Simulation summary

Within BEEF-vdW, beta-FeNaO2 is found to have a formation energy of -1.59 eV atom⁻¹. In the lab, it shows a formation enthalpy of -698.3 kJ/mol (orthorhombic, 298 K).
Ag2RbS4Sb in #154 was studied in optB88-vdW, where its formation energy equals -0.43 eV atom⁻¹.
monoclinic Ni3Ta was studied in HSE06, corrected for spin-orbit coupling, where its formation energy equals -0.30 eV atom⁻¹.
CeCu2Si2 in #139 was studied in optB86b-vdW, where its formation energy equals -0.56 eV atom⁻¹.